DFT results

compound  space group  case  method  remark  result
Hf(OMe)4 adsorbed on hydroxylated α-Al2O3(0001), with 15.3 bridging OH per nm²  -  0.73 intact molecules per nm²  r²SCAN+rVV10  -  net Bader charge of the adsorbate -0.02 e; VL shift upon adsorption 0.79 eV
vacant O site near the boundary between non-crystalline ZrO2 and non-crystalline Al2O3  -  with the Fermi level at the a-ZrO2 VBM and O2 molecules as reference state, 1.1 Å into a-Al2O3 from interface 2, bonds to 2 aluminum and 1 zirconium  HSE06  one site in one model; a lower structure may be missing; not checked against measurements  ΔHf (q = +2) -1.86 eV
gas-phase reaction TaCl4(NEt2) → TaCl4 + NEt2  -  -  a collision-limit estimate on ωB97M(2)//PBE0-D3(BJ)  not checked against measurements  maximum possible log10 k∞ at 200 °C, k∞ in s⁻¹ -15.7; maximum possible log10 k∞ at 300 °C, k∞ in s⁻¹ -9.5; maximum possible log10 k∞ at 400 °C, k∞ in s⁻¹ -5.1
GaMe3 adsorbed on bare Si(100), with buckled dimers (p(2×2))  -  coverage 0.85 per nm², intact  r²SCAN+rVV10  this method missed its lab check; at best metastable, as a reacted form is lower in r2SCAN+rVV10  binding energy to the surface (negative if bound) -0.59 eV
splitting of SiH3CH2CHCH2* into CH2CHCH2* + SiH3* on the mixed nickel/silicon-terminated NiSi(111) surface  -  -  r²SCAN+rVV10//rev-vdW-DF2  the same calculation in rev-vdW-DF2 missed its lab check; a much lower path may exist  barrier height from the adsorbed reactant to the transition state 1.67 eV; TS energy vs. gas-phase reactant -0.29 eV
oxygen interstitial (O_i) in a-In-Ga-Zn-O with In:Ga:Zn = 2:3:1  -  charge -2, as an oxide ion, with O bonded to Zn at 1.88 Å, Zn at 1.89 Å, Ga at 1.94 Å  r2SCAN  a learned potential made the glass  highest defect-mode frequency in the harmonic, fixed-host approximation 604 cm⁻¹; Bader charge on that O atom -1.33 e
MoF5 adsorbed on Mo(110)  -  -  detailed balance with unit sticking on r²SCAN+rVV10//rev-vdW-DF2  the same calculation in rev-vdW-DF2 missed its lab check on binding energies; some starts fell apart, so it may be short-lived  lg(k_des/s⁻¹) at T = 200 °C -28.8; lg(k_des/s⁻¹) at T = 300 °C -20.6; lg(k_des/s⁻¹) at T = 400 °C -14.8
wurtzite ZnO  P63mc  Mg on Zn's site, neutral, 1e20 defects/cm³, averaged over directions  r²SCAN + T-matrix and Boltzmann transport  this method missed its lab check  κL at 200 K 70.9 W/mK; κL at 400 K 30.6 W/mK; κL at 600 K 18.7 W/mK
Si3N4(0001) (β phase, NH2: 6.0 nm⁻², NH: 6.0 nm⁻²)  -  F atom (no bond to the surface; accepting 4 H bonds from N) of reacted XeF2 (split into Xe (with no bond to the surface), F (with no bond to the surface) and F (on Si)), 0.67 nm⁻² coverage  r²SCAN ΔSCF on r²SCAN+rVV10 geometries  its lab check passed, but had no case like this; other products may be lower  F 1s binding energy (referenced to the vacuum level of the adsorbate-free surface, calibrated to one measured line) 685.37 eV
a-InZnO (In:Zn = 1:1)  -  Zn atom (bonded to 4 O; 3.00 Å from the defect) at an O vacancy (charge 0; the missing O was bonded to 3 In; nearest metals In at 1.8 Å, In at 1.9 Å, In at 2.7 Å, Zn at 3.0 Å and Zn at 3.3 Å)  LAK on r²SCAN geometries  such values missed their lab check; a learned potential made the glass  QCC C_Q for Zn-67 24.4 MHz
C at the Σ17 (410)[001] symmetric tilt grain boundary in fcc Cu  -  at interstitial sites, 3.79 atoms nm⁻² of solute  r²SCAN + Landauer transport  this method missed its lab check on pure metals' clean boundaries; may not be converged  additional specific resistance due to the solute 0.41 fΩ m²; specific resistance 0.539 fΩ m²; mean reflection coefficient for electrons 38.0 %; Landauer–Büttiker conductance per unit area 0.7051 ×10¹⁵ S/m²
gas-phase reaction between SiH(CH3)3 and atomic H yielding SiH(CH2)(CH3)2 and H2 by abstraction  -  -  ωB97X-D3(BJ)  -  entropy of reaction at 298 K and 1 bar 34.4 J/(mol K); ΔZPE of reaction -9.9 kJ/mol
Hf(NH)Cl4 adsorbed on Hf/N-terminated HfN(100)  -  -  rev-vdW-DF2  the program warned about an electronic state  r(N–H) within the adsorbate 1.02 Å
loss of one Ga atom from Ga(NH2) to give NH2 in the gas phase  -  -  B2GP-PLYP-D3(BJ)//ωB97X-D3(BJ)  not checked against measurements  BDE(0 K) 3.69 eV
C  Fd-3m  Hg on C's site, net spin 1 μB at charge -1 and 0 μB at charge -2  DD-r²SCAN  such values missed their lab check  PL band width W(0 K) for electron capture by the -1 state 0.15 eV; emission linewidth at 0 K for hole capture by the -2 charge state 0.16 eV
monoclinic (P21/c) ZrO2 with La on 6.25% of the cation sites and compensating vacancies on 1.56% of the O sites  -  clamped to the polar phase's (001) plane at +3% biaxial strain, in its own lowest orientation, one quasi-random Zr30La2O63 cell  r²SCAN+rVV10  -  β 99.0 degrees; unit-cell volume per cation site 36.31 Å3; mean in-plane stress (tensile positive) 3.3 GPa